First-principles data

We ran r2SCAN on SmThN2Cl in P3m1, trigonal and found that its V/N is 20 Å³/atom.